alpha-krypton difluoride by HSE06+BSE => Eb (lowest direct exciton) 4.547 eV, spectral position of the lowest-energy bright exciton 4.547 eV
NiRh₃ (P6₃/mmc, hexagonal) by DFT (PBEsol) (remark: doubtful) => total magnetic moment per atom 0.60 μB per atom
VMn2Si (P4/mmm), -1.5% biaxial strain in the (001) plane by vdW-DF2 => local orbital moment on the most magnetic species 0.012 μB, strain energy per atom 6.638 meV per atom, average in-plane stress (tensile positive) -5.645 GPa
SrAuNi4 (P-6m2) by DFT-LDA => near-Fermi-level density of states (DOS, window half-width ≈ 0.2 eV) 1.181 states/eV per atom, electron spin polarization in an energy window around EF -38.12 %, largest atomic spin magnetic moment 0.419 μB
In₂AuPd (P3̄m1, trigonal) by DFT (r2SCAN) => mean atomic volume 21.4 Å^3/atom
SnC (R3m) by PBEsol+D3(BJ) (remark: doubtful: it includes the strain energy of another functional's geometry) => formation enthalpy 0.71 eV atom⁻¹
Pt₄Nb₃HfSi₄ (Pm, monoclinic) by DFT (r2SCAN) => average distance from the Hf site to its 13 nearest neighbors 2.928 Å
Co₃Ir₃Mo₂ (P6̄m2, hexagonal) by PET-OMat-S (machine-learned potential) => bulk modulus B 272 GPa